{"formula": "B2H6 adsorbed at the a-HfO2 surface with an F density of 6.7 per nm²", "case": "associative (non-dissociative) adsorption at 0.84 nm⁻²", "xc": "HSE06-D3//r2SCAN+rVV10", "remark": "not checked against measurements; one small patch, and a learned potential made the glass; the surface is metastable, as it has a lower form", "adsorption energy, defined as E(adsorbate/surface) − E(surface) − E(free adsorbate) [eV]": -0.60}
{"formula": "pyridine adsorbed on bare Ru(10-10)", "case": "coverage 1.09 per nm², intact", "xc": "vdW-DF2", "remark": "the same calculation in r2SCAN+rVV10 missed its lab check", "adsorption energy, defined as E(adsorbate/surface) − E(surface) − E(free adsorbate) [eV]": -0.85}
{"formula": "Ir(211) precovered with 7.7 NH/nm² and bearing adsorbed Ir(C2H4)2(acac)", "case": "1.82 nm² cell, acac: acetylacetonate", "xc": "RPBE//rev-vdW-DF2", "remark": "the same calculation in rev-vdW-DF2 missed its lab check on clean surfaces", "energy of adsorption (negative = exothermic) [eV]": 0.49}
{"formula": "acetic acid adsorbed on GaN(0001), with three Cl for every four top Ga atoms", "case": "associative (non-dissociative) adsorption at 0.95 nm⁻²", "xc": "ωB97M-V//r2SCAN+rVV10", "remark": "not checked against measurements; the slab has an unscreened polarization field; a bond of the surface opens", "adsorption energy, defined as E(adsorbate/surface) − E(surface) − E(free adsorbate) [eV]": -0.91}
{"formula": "MoO2Cl2 on 1 ML H-capped Ge(111) (one H atop each top Ge)", "case": "associative (non-dissociative) adsorption at 0.80 nm⁻²", "xc": "ωB97M-V//r2SCAN+rVV10", "remark": "not checked against measurements", "adsorption energy, defined as E(adsorbate/surface) − E(surface) − E(free adsorbate) [eV]": -0.36}
{"formula": "C2H2 adsorbed on the Al-terminated NiAl(100) surface", "xc": "rev-vdW-DF2", "remark": "this method missed its lab check", "energy of adsorption (negative = exothermic) [eV]": -3.11, "E_f (vs. CH4(g), H2(g)) [eV]": 1.40}
{"formula": "atomic I on Cl-precovered Rh(111) (6.0 Cl/nm²)", "case": "periodic surface cell of 1.01 square nanometres", "xc": "optB88-vdW//rev-vdW-DF2", "remark": "the same calculation in rev-vdW-DF2 missed its lab check on clean surfaces", "energy of adsorption (negative = exothermic) [eV]": -2.78, "change in adsorption energy relative to the clean surface (positive = weaker binding) [eV]": 0.53}
{"formula": "acetic acid adsorbed on α-cristobalite SiO2(101) with 4.9 Cl per nm²", "case": "associative (non-dissociative) adsorption at 0.61 nm⁻²", "xc": "RPBE-D3//r2SCAN+rVV10", "remark": "not checked against measurements", "adsorption energy, defined as E(adsorbate/surface) − E(surface) − E(free adsorbate) [eV]": -0.29}